DFT results

crystal  space group  case  functional  remark  result
tetragonal HfRh2Cu  P4/mmm  -  HSE06  -  formation energy from the elements -0.80 eV per atom
SrRu2GeAs  I4mm  -  SCAN  doubtful: it includes the strain energy of another functional's geometry  formation energy from the elements -0.71 eV per atom
tetragonal BeHg2Zn2Se5  I-4m2  -  HSEsol  -  volume per atom 23.3 Å^3/atom
trigonal NiAuPb2  P-3m1  -  r2SCAN  -  density of electronic states g(E) within roughly 0.2 eV on either side of the Fermi level 0.556 states/eV per atom; avg. Fermi velocity v_F 6.977 10⁵ m/s
hexagonal MoVSe4  P-6m2  -  r²SCAN+rVV10  without LO-TO splitting  highest phonon wavenumber at q = 0 (without LO–TO splitting) 359 cm-1
YPb2SbO6  C2/m  +4.5% shear strain between [001] and [010]  r2SCAN  -  strain energy E_s 6.105 meV/atom; shearing stress (τ) 3.052 GPa
orthorhombic Zr3Ge3Ta2C2  Fmmm  -  PET-MAD-S 1.6 (machine-learned potential)  -  formation energy from the elements 0.29 eV per atom
In4S3SeTe2  R3m  on the lattice of Sb4S3SeTe2  rVV10  -  softest optical mode frequency at q = 0 (negative if unstable) -122.7 cm-1